DFT results

| compound | system | functional | remark | result |
|---|---|---|---|---|
| Si(110) with adsorbed H covering the rest of the surface | gain peak (mostly the Si-H stretch of SiH bonded to three Si) in the infrared difference spectrum (after less before, reacting groups only, field normal to the surface, 20 cm-1 line width) of the step GeH4(g) → GeH3* + H* (at two bonded surface atoms (bare Si and bare Si)), 1.3 nm² surface cell | r²SCAN+rVV10 | not checked against measurements; this method's intensities are noisy on Si and Ge, and weak ones by twofold or more; the product may have lower forms | IR intensity gain per cell, expressed as a single line of equal peak height 7.4 km/mol |
| MoI3 adsorbed on the Mo (321) facet | - | detailed balance with unit sticking on r²SCAN+rVV10//rev-vdW-DF2 | the same calculation in rev-vdW-DF2 missed its lab check on binding energies; a bond is so stretched that an adsorbate may be little more than its pieces; some starts fell apart, so it may be short-lived | log10 of the rate constant for desorption in s⁻¹ at 200 °C -71.2; log10 of the rate constant for desorption in s⁻¹ at 300 °C -55.6; log10 of the rate constant for desorption in s⁻¹ at 400 °C -44.7 |
| the reaction Ru(Me-amd)2(CO)2* + H* → Ru(Me-amd)(CO)2* + HMe-amd* on Ru(10-11) | HMe-amd: N,N'-dimethylacetamidine, Me-amd: N,N'-dimethylacetamidinate | RPBE//rev-vdW-DF2 | this method puts whole depositions too far uphill | energy of reaction with all species adsorbed separately -1.07 eV |
| amorphous Ta2O5 with a surface OH density of 4.7 nm⁻² | band of the O-H stretch of OH bonded to Ta (3 modes per cell), 1.3 nm² surface cell | GGA-PBEsol | not checked against measurements; one small patch, and a learned potential made the glass; rough, from few k-points | integrated IR absorption intensity per cell, summed over both in-plane polarisations 76 km/mol |